a bilayer of α-In2Se3 (fourfold side down) in AbBcA CaAbC stacking, sites lettered from the bottom, anions in capitals by rev-vdW-DF2 (remark: not checked against measurements; rough, as the gap is nearly or fully closed; a layer's own planes slip at some shifts, so it may keep its form only by symmetry; sensitive to the choice of valence shells) -> energy relative to AbBcA BcCaB stacking 13.73 meV per unit cell, interlayer separation measured between the facing planes of atoms 3.052 Å
a bilayer of α-In2Se3-type In2S3 (fourfold side down) midway between AbBcA BcCaB and AbBcA CaAbC stacking, sites lettered from the bottom, anions in capitals by r²SCAN+rVV10 (remark: not checked against measurements; rough, as the gap is nearly or fully closed; a layer's own planes slip at some shifts, so it may keep its form only by symmetry) -> energy relative to AbBcA BcCaB stacking 18.33 meV per unit cell, interlayer separation measured between the facing planes of atoms 3.151 Å, out-of-plane potential difference (top minus bottom, in vacuum) -3169.5 mV
bilayer of α-In2Se3-type Ga2S3 (fourfold side down) in AbBcA AbBcA stacking, stacking listed bottom to top, anions in uppercase by rev-vdW-DF2 (remark: not checked against measurements; sensitive to the choice of valence shells) -> energy relative to AbBcA BcCaB stacking 71.68 meV per unit cell, interlayer separation measured between the facing planes of atoms 3.747 Å